First-principles data

spin-polarised G0W0 from HSE06 predicts that Co3O2F4 (space group P21/c) (start: HSE06) has an onset of empty d states above E_C in HSE06-based G0W0 of 0.00 eV.